First-principles data

SevenNet-0 (machine-learned potential) gives AlGa3N4 [No. 25] a lowest q = 0 optical phonon frequency ν_opt (minus sign if imaginary) of 141.1 1/cm. r2SCAN gives Ge4AsP3 [I4mm] (at 6 GPa) a density of states N(E) averaged over approximately E_F ± 0.2 eV of 0.183 states/eV per atom.